At the HSE06 level, HfTaIr2 (Pm, monoclinic) shows an E_f of -0.9 eV per atom.
At the PBEsol level, MoAu5 (Cmmm, orthorhombic) (remark: not the ground state) shows an E_f of 0.2 eV per atom.
At the PBEsol level, MoCu6Al (P4/mmm, tetragonal) shows an E_f of 0.1 eV per atom.
At the LDA level, Mg3ZnO4 (Pm) (remark: doubtful: it includes the strain energy of another functional's geometry) shows an E_f of -2.6 eV per atom.
At the HSE06+D3(BJ) level, HfPtS4 (P-3m1, trigonal) (remark: doubtful: it includes the strain energy of another functional's geometry) shows an E_f of -1.2 eV per atom.
At the PBEsol level, CaSr3S4 (Cmmm, orthorhombic) shows an E_f of -2.2 eV per atom.
According to r2SCAN, K2TiTeO6 (Fm-3m) has an E_f of -2.1 eV per atom.
According to PBEsol, Au2Al2Se3Te (C2) has an E_f of -0.4 eV per atom.
According to r2SCAN, Rb2CaZnF6 (Fm-3m) has an E_f of -3.3 eV per atom.
At the rev-vdW-DF2 level, HfPtGe (P63mc) shows an E_f of -0.9 eV per atom.
According to r2SCAN, TaNbW2 (Fm-3m) has an E_f of -0.1 eV per atom.
At the rVV10 level, NbTeSe4 (C2/c, monoclinic) shows an E_f of -0.3 eV per atom.
According to SevenNet-0 (machine-learned potential), YScPdCu (F-43m) has an E_f of -0.6 eV per atom.
According to HSE06, Tl4SiGe3P4 (Cm, monoclinic) has an E_f of 0.1 eV per atom.
According to HSE06, CuPSe (Pmn21) has an E_f of 0.1 eV per atom.
At the r2SCAN level, RbK2Cu3As2 (R-3m, rhombohedral) shows an E_f of -0.4 eV per atom.
According to PBEsol, c-sodium tetraselenophosphate has an E_f of -0.7 eV per atom.
According to MS2, MgYPdAg (F-43m, cubic) has an E_f of -0.5 eV per atom.
According to WC, Ti2CSb (R-3m) (remark: doubtful: it includes the strain energy of another functional's geometry) has an E_f of -0.7 eV per atom.
At the PBEsol level, LaWN3 (lanthanum tungsten nitride) (Pm, monoclinic) shows an E_f of -1.1 eV per atom.
According to r2SCAN, Mg3Sc4Ru (P4/mmm, tetragonal) has an E_f of -0.2 eV per atom.
According to rev-vdW-DF2, HgPb2Cl4 (C2/m) has an E_f of -1.1 eV per atom.
According to MACE-MPA-0 (machine-learned potential), SnHfO3 (R3m, rhombohedral) (started as R3c) has an E_f of -2.7 eV per atom.
At the SCAN level, Hf2RhAl3 (R-3m, rhombohedral) shows an E_f of -0.8 eV per atom.
According to rev-vdW-DF2, Sc3AgGa2 (P4/mmm, tetragonal) (remark: doubtful: it includes the strain energy of another functional's geometry) has an E_f of -0.5 eV per atom.
According to HSE06, CuGaSTe (I212121) has an E_f of -0.5 eV per atom.
At the BLYP level, SrLa2Te2F4 (I4/mmm) shows an E_f of -3.2 eV per atom.
According to PET-OMat-S (machine-learned potential), Y3AsS2 (P-3m1, trigonal) has an E_f of -1.9 eV per atom.
At the r2SCAN level, Sb2B3P4As (R3m, rhombohedral) shows an E_f of 0.1 eV per atom.
According to TM, Bi2MoO6 (I-42m, tetragonal) has an E_f of -1.6 eV per atom.
At the r2SCAN level, ScHgZnAl (F-43m, cubic) shows an E_f of -0.2 eV per atom.
At the PBEsol level, AlGa3N3Sb (Cm, monoclinic) shows an E_f of -0.2 eV per atom.